Simulation summary

According to BEEF-vdW, Y3RuO7 (C222_1, #20) (remark: not the ground state) has a largest spin moment on one atom of 2.011 μB.
According to HSE06 hybrid DFT, galena (PbS) (Fm-3m, #225) has a lattice constant a of 5.969 Å. Measurements on it find a = 5.92 Å (galena).
At the r2SCAN meta-GGA level, the Zr2Pt2GaBi(110) surface (I-42d, #122) (t_film = 4.5 Å) shows a mean distance to the nearest neighbour of 2.602 Å, a distance between the film's outermost nuclei of 3.060 Å and a shortest distance between two atoms of 2.503 Å.
At the EAM (force field) level, the (010) surface of CoFe (Cmme) (4.0 Å film) shows a surface energy of 1.77 J/m2.
At the r2SCAN+SOC level, the (001) surface of LaZnAl (C2/m) (10.9 Å film) (remark: doubtful: it includes the strain energy of another functional's geometry) shows a surface energy of 0.80 J/m2.
At the r2SCAN+rVV10 level, Pd5PtB4 (C2, #5) (remark: doubtful: it includes the strain energy of another functional's geometry) shows an energy of mixing from Pt3B2 and Pd3B2 in the R-3c structure of -11.36 meV/atom.
At the GAM level, Rb4TiVF10 (C2/m, #12) (remark: doubtful: it includes the strain energy of another functional's geometry) shows an energy of formation of -2.99 eV/atom.
At the BEEF-vdW level, La2YBiTe2 (C2, #5) shows a volume of 34.0 Å³/atom.
According to HISS, the Ru5Rh(10-10) surface (R32, #155) (t_film = 6.7 Å) (remark: doubtful: it includes the strain energy of another functional's geometry) has a surface energy of 3.69 J/m2.
According to PBEsol+U, the ReCr2O6(100) surface (P4_2/mnm, #136) (t_film = 6.7 Å) has a largest spin moment on one atom of 3.073 μB.
According to DFT-LDA, neutral Pd(Cd) in CaPdCd (Pnma, #62) (24 atoms per supercell, pure elements as reference) (remark: doubtful: it includes the strain energy of another functional's geometry) has a defect formation energy of 0.40 eV.
At the SCAN level, ordered Ca4As2.5P0.5 (I-4, #82) shows a density of states within about 0.4 eV of the Fermi level of 0.643 states/eV per atom.